Calculated properties

## K3CsCl4(11-20) surface (R-3m, rhombohedral), t_film = 6.9 Å
DFT-PBE results
surface energy: 0.23 J/m2